r2SCAN meta-GGA gives manganese iron boride (Mn3FeB4) (Pm) a mean distance from B to its 2 nearest neighbours of 1.791 Å.